According to a mean-field microkinetic model on rev-vdW-DF2 (worse than guessing on published processes), thermal ALD of Ni2Si on Ni-terminated δ-Ni2Si(100) (axes b < a < c) from Ni(iPr-amd)2, then Si2H6 (doses: 10 Pa for 2 s then 100 Pa for 10 s, with 5 s purges, iPr-amd: N,N'-diisopropylacetamidinate) (remark: this model missed its lab check; growth from the precursor alone may be false; the model has no sink for the precursor's carbon, so any that stays limits growth; saturation is unsure, as dense layers rebuild the surface; no growth of Ni2Si, with solid C favoured; that may be false, as this functional puts deposition too far uphill; not yet steady) has a net growth per cycle (GPC) of Ni at 100 °C of 0.11 atoms/nm² and a net growth per cycle (GPC) of Si at 100 °C of 0.22 atoms/nm².
According to a mean-field microkinetic model on optB88-vdW//rev-vdW-DF2 (worse than guessing on published processes), thermal ALD of NiSi on Ni/Si-terminated NiSi(010) (axes b < a < c) from Ni(tmeda)Cl2, then Si2Cl6, then H2 (doses: 10 Pa for 2 s then 100 Pa for 10 s then 100 Pa for 10 s, with 5 s purges, tmeda: tetramethylethylenediamine) (remark: this model missed its lab check; growth from the precursor alone may be false; the model has no sink for the precursor's carbon, so any that stays limits growth; saturation is unsure, as dense layers rebuild the surface; self-limited growth, off the film's composition) has a net growth per cycle (GPC) of Ni at 200 °C of 0.34 atoms/nm² and a net growth per cycle (GPC) of Si at 200 °C of 0.13 atoms/nm².
According to a mean-field microkinetic model on r²SCAN+rVV10//rev-vdW-DF2 (worse than guessing on published processes), thermal ALD of nickel on Ni(111) from (η3-allyl)(η5-cyclopentadienyl)nickel, then O2, then NH3 (doses: 10 Pa for 2 s then 100 Pa for 10 s then 100 Pa for 10 s, with 5 s purges) (remark: this model missed its lab check; the model has no sink for the precursor's carbon, so any that stays limits growth; saturation is unsure, as dense layers rebuild the surface; self-limited growth, with solid C favoured) has a net growth per cycle (GPC) of Ni at 200 °C of 1.8 atoms/nm².